Computed values

aluminum nitride, Zn–Zn defect pair (ZnAl–ZnAl), charge +1, spin 3/2, about Cs symmetry, nucleus: Al with 4 N at 1.86 to 1.89 Å, 1.89 Å from the atom with the most spin by HSE06 hybrid DFT => ²⁷Al CQ -4.88 MHz, nuclear quadrupole coupling asymmetry η 0.30, Voronoi atomic spin population ρ -0.004 electrons, atomic s spin population ρs (PAW sphere) -0.005 electrons, atomic p spin population ρp (PAW sphere) -0.007 electrons, integrated d spin density inside the atomic PAW sphere 0.007 electrons